Zr₂ScN₂ [Immm, No. 71] by DFT (r2SCAN) => volume per atom 15 Å3/atom